DFT results

Task: estimate the vdW-DF-cx result for a neutral Bi interstitial in CaMg2Bi2 (space group P-3m1) (30-atom cell) (remark: doubtful).
Answer: total magnetization of the cell 0.271 μB and largest on-site spin moment 0.047 μB

Task: estimate the DFT (PBE) result for a neutral Al interstitial in InGaAl2O6 (space group R3) (40-atom cell) (remark: doubtful).
Answer: total magnetization of the cell 0.107 μB and largest on-site spin moment 0.023 μB

Q: What does DFT (PBEsol) give for Sn substituting for Bi in ScBi2AlO6 (space group R-3) (1 in 8)?
A: The total magnetization of the cell is 0.997 μB and the largest on-site spin moment is 0.315 μB.

Q: What does PBE+D3(BJ) give for the point defect Fe_Mo in MoWS4 (space group P-3m1) (1 out of 8)?
A: The total magnetization of the cell is 2 μB and the largest on-site spin moment is 1.758 μB.

Q: What does DFT (PBEsol) give for a neutral Si vacancy (site 3 of 3) in Ge3Si3N8 (space group Pm) (28-atom cell)?
A: The total magnetization of the cell is 4 μB.

Q: What does DFT (PBEsol) give for the point defect Ga_Si (site 2 of 3) in SiO2 (space group C2) (1 out of 8)?
A: The total magnetization of the cell is 1 μB and the largest on-site spin moment is 0.157 μB.

Task: estimate the LAK result for the point defect Cu_Ni in NiCsCl3 (space group P6_3/mmc) (25% Cu doping).
Answer: total magnetization of the cell 7 μB and largest on-site spin moment 1.606 μB

Q: What does RPBE give for the point defect Ga_S^{×} in Ga4TeSe2S (space group P3m1) (supercell size: 32 atoms) (remark: doubtful: the moment doesn't fit the electron count, so bands are partly filled on this k-mesh)?
A: The total magnetization of the cell is 0.823 μB and the largest on-site spin moment is 0.110 μB.

Task: estimate the DFT (PBE) result for the point defect As_Cd^{×} in CdAs2 (space group I4_122) (supercell size: 24 atoms) (remark: doubtful: the moment doesn't fit the electron count, so bands are partly filled on this k-mesh).
Answer: total magnetization of the cell 0.558 μB and largest on-site spin moment 0.098 μB

Task: estimate the DFT (r2SCAN) result for a neutral In vacancy (site 3 of 3) in In7Te10 (space group R32) (34-atom cell) (remark: doubtful).
Answer: total magnetization of the cell 1 μB

Q: What does DFT (PBE) give for Sb substituting for Se in AgCrSSe (space group R3m) (1 in 7)?
A: The total magnetization of the cell is 20 μB and the largest on-site spin moment is 2.700 μB.

Task: estimate the DFT (PBEsol) result for the point defect Al_i^{×} in Al4SiO8 (space group C2/m) (supercell size: 26 atoms) (remark: doubtful).
Answer: total magnetization of the cell 0.500 μB and largest on-site spin moment 0.030 μB

Task: estimate the PBEsol+D3 result for the point defect Te_Br (site 2 of 2) in SbBr3 (space group C2/m) (1 out of 24).
Answer: total magnetization of the cell 1 μB and largest on-site spin moment 0.683 μB

Task: estimate the DFT (r2SCAN) result for the point defect v_Cd^{×} (site 1 of 4) in Cd4S3Se (space group P3m1) (supercell size: 32 atoms) (remark: doubtful: the moment doesn't fit the electron count, so bands are partly filled on this k-mesh).
Answer: total magnetization of the cell 1.341 μB and largest on-site spin moment 0.267 μB

Task: estimate the DFT (LDA) result for the point defect Pb_Al (site 4 of 4) in Al2GaN3 (space group Cm) (1 out of 12).
Answer: total magnetization of the cell 0.926 μB and largest on-site spin moment 0.138 μB

Task: estimate the PBE0 result for the point defect F_O (site 2 of 3) in Ti2LaKO6 (space group Amm2) (8.33% F doping) (remark: doubtful).
Answer: total magnetization of the cell 0.000 μB and largest on-site spin moment 0.000 μB